crystal; symmetry; functional; ΔEf [eV/atom]
BiSb3; P2/m; r²SCAN; 0.01